compound, system, functional, remark, result
SiCl3N(CH3)2_ads → N(CH3)2_ads + SiCl3_ads step on the Ru/Si-terminated surface of CsCl-type RuSi(110), -, harmonic transition-state theory on rev-vdW-DF2, "this method missed its lab check on barriers; only an estimate, as no saddle converged", "log10 of the forward rate constant in s⁻¹ at 200 °C 0.3; log10 of the forward rate constant in s⁻¹ at 300 °C 2.2; log10 of the forward rate constant in s⁻¹ at 400 °C 3.6; log₁₀(k_−1/s⁻¹), reverse step, per site with θ = 1 for each reacting adsorbate, T = 300 °C -2.1; log10 γ at 300 °C, γ = reaction probability per gas-surface collision -9.2"
a-Ga-Zn-O (cation ratio Ga:Zn = 1:1), "O atom (bonded to 1 Ga and 3 Zn; 2.90 Å from the defect) at an O vacancy holding one H (charge +1; as H on metal; the missing O was bonded to 2 Ga and 2 Zn; nearest metals Ga at 1.8 Å, Zn at 2.0 Å, Ga at 2.5 Å, Zn at 2.7 Å and Zn at 2.9 Å)", r2SCAN, "not checked against measurements; a learned potential made the glass; without the cell's charged background, about 0.2 eV higher per unit of positive charge; with the core hole its sign may differ", O 1s XPS binding energy shift (initial-state approximation) referenced to the mean of all O sites in the defect-free film 0.32 eV; initial-state O 1s core-level binding energy shift relative to the same atom in the defect-free structure 0.12 eV
individual Ru adatom at the Pt(111) B-step with triangular microfacets, -, transition-state theory on r²SCAN+rVV10 with PBEsol's prefactor, this method missed its lab check on barriers; the slab's magnetism may be an artefact, hop frequency per pathway on the terrace at 25 °C 6.3e+08 s⁻¹; hop frequency per pathway on the terrace at 100 °C 3.4e+09 s⁻¹; hop frequency per pathway on the terrace at 250 °C 2.4e+10 s⁻¹; hop frequency per pathway on the terrace at 400 °C 6.9e+10 s⁻¹
zinc-blende Si0.5Ge0.5, "F_i defect, an ordered alloy, charge +1, atom: F with 1 Si at 1.69 Å and 1 Ge at 1.97 Å, part of the defect", PBEsol ΔSCF on r²SCAN geometries, "such values missed their lab check, which had only other elements; metastable, as the same atoms form a lower defect; one k-point can split like atoms by about 0.3 eV", F 1s BE shift referenced to the F_i defect with charge -1 3.15 eV